DFT results

## Zr2CoGe in P2_1/m
SevenNet-0 (machine-learned potential) results
B_0: 128 GPa

## Sn2ScSbS5 in R3m
r2SCAN+rVV10 results
B_0: 30 GPa

## Hf3S4Se2 in P3m1
HSE06+D3(BJ) results
B_0: 45 GPa

## SrSnV2O8 in P-3m1
PET-OMat-S (machine-learned potential) results
B_0: 69 GPa

## CoCu2Sn2 in P-6m2
PET-OMat-S (machine-learned potential) results
B_0: 111 GPa

## RbKZn2As2 in P-3m1
PET-OMAD-S (machine-learned potential) results
B_0: 35 GPa

## Li2HfBr6 in R-3
DFT-PBEsol results
B_0: 9 GPa

## KIrSe2 in R3m
rev-vdW-DF2 results
B_0: 60 GPa

## KGeP in R3m
PET-OMAD-S (machine-learned potential) results
B_0: 36 GPa

## SrCuSn in P4/nmm
DFT-HSE06 results
B_0: 43 GPa

## Sc9Hf2Zr in Immm
DFT-PBEsol results
B_0: 66 GPa

## PoAlGaSe4 in I-4
PET-MAD-S 1.6 (machine-learned potential) results
B_0: 22 GPa